First-principles data

Crystal	Case	Theory	Remark	Result
Mo (110), bare	reaction Mo(CO)6 → Mo(CO)6* (between the inhibitors) at a full inhibitor layer of iodoethane (bound by EtI → C2H5* + I*; 2.6 per nm²), cell footprint 1.54 nm²	rev-vdW-DF2//r2SCAN+rVV10	not checked against measurements; the inhibitors move aside, over an unknown barrier; the top is only an upper limit; the top may be a constrained point on the way into the layer	E_TS relative to the separated reactants -0.06 eV; activation barrier from the adsorbed state 0.33 eV
amorphous SiO2 with 4.1 OH per 100 Å² of surface	reaction O-[C3H9Si]* + TiI4 → O-TiI3* + [C3H9Si]I at a full inhibitor layer of (dimethylamino)trimethylsilane (bound by SiMe3(NMe2) + H* → SiC3H9* + C2H7N; 2.8 per nm²), cell footprint 1.45 nm²	ωB97M-V//r2SCAN+rVV10	not checked against measurements; one patch of a glass that a learned potential made; the slab has a lower form	E_TS relative to the separated reactants 1.63 eV; activation barrier from the adsorbed state 2.18 eV; reaction energy from the separated reactants to the adsorbed products 0.03 eV; ΔE, separated reactants → separated products -0.26 eV
clean (100)-oriented TiN surface	reaction [C3H4F3S]* + Ru(EtCp)2 → EtCp* + [C3H4F3S]Ru(EtCp) (Ru(EtCp)2 = bis(ethylcyclopentadienyl)ruthenium) at a full inhibitor layer of CF3C2H4SH (bound by CF3C2H4SH → C3H4SF3* + ½ H2; 5.6 per nm²), less one molecule per cell,, cell footprint 1.78 nm²	optB88-vdW//r2SCAN+rVV10	not checked against measurements; from a constrained structure, not a true saddle	E_TS relative to the separated reactants 5.44 eV; activation barrier from the adsorbed state 6.39 eV
W (110), bare	reaction MoF6 → MoF5* + F* at a full inhibitor layer of butanal (bound by butanal → C4H7O* + ½ H2; 4.0 per nm²), less one molecule per cell,, cell footprint 1.48 nm²	rev-vdW-DF2//r2SCAN+rVV10	not checked against measurements	E_TS relative to the separated reactants -2.54 eV; activation barrier from the adsorbed state 0.01 eV; transition-state destabilization by the inhibitor (positive if raised), inhibited minus uninhibited surface at their respective best sites 0.07 eV; reaction energy from the separated reactants to the adsorbed products -2.65 eV
unpassivated (111)-oriented CoSi2 with a terminal Si-Co-Si trilayer	reaction MoCl5 → MoCl4* + Cl* at a full inhibitor layer of aniline (bound by aniline → C6H6N* + H*; 3.6 per nm²), less one molecule per cell,, cell footprint 1.10 nm²	optB88-vdW//r2SCAN+rVV10	not checked against measurements; from a constrained structure, not a true saddle	E_TS relative to the separated reactants -1.40 eV; activation barrier from the adsorbed state 0.64 eV; transition-state destabilization by the inhibitor (positive if raised), inhibited minus uninhibited surface at their respective best sites 0.88 eV
amorphous HfO2 with 6.7 OH per 100 Å² of surface	reaction O-[C4H12NSi]* + Hf(OiPr)4 → O-Hf(OiPr)3* + [C4H12NSi]OiPr (Hf(OiPr)4 = tetraisopropoxohafnium) at a full inhibitor layer of bis(dimethylamino)dimethylsilane (bound by SiMe2(NMe2)2 + H* → SiC4H12N* + C2H7N; 1.7 per nm²), less one molecule per cell,, cell footprint 1.19 nm²	optB88-vdW//r2SCAN+rVV10	not checked against measurements; one patch of a glass that a learned potential made	E_TS relative to the separated reactants -0.54 eV; reaction energy from the separated reactants to the adsorbed products -1.49 eV; ΔE, separated reactants → separated products -0.22 eV
bare Cu(111)	reaction [C6H6N]* + AlEt3 → Et* + [C6H6N]AlEt2 (AlEt3 = triethylaluminium) at a full inhibitor layer of aniline (bound by aniline → C6H6N* + ½ H2; 5.4 per nm²), less one molecule per cell,, 1.48 nm² cell	optB88-vdW//r2SCAN+rVV10	not checked against measurements; a lower path may exist; from a constrained structure, not a true saddle	E_TS relative to the separated reactants 1.78 eV; activation barrier from the adsorbed state 2.67 eV
Ru (0001), bare	reaction Al(iBu)3 → Al(iBu)2* + iBu* (Al(iBu)3 = triisobutylaluminium) at a full inhibitor layer of butanethiol (bound by BuSH → C4H9S* + ½ H2; 5.7 per nm²), less one molecule per cell,, cell footprint 1.57 nm²	r2SCAN+rVV10	not checked against measurements; from a constrained structure, not a true saddle	E_TS relative to the separated reactants 3.20 eV; activation barrier from the adsorbed state 3.99 eV